DFT results

## ZrNbSi (space group Pnma), (010) surface, 3.6 Å film
MS-PBEl results
remark: doubtful: it includes the strain energy of another functional's geometry
surface energy: 2.3 J/m²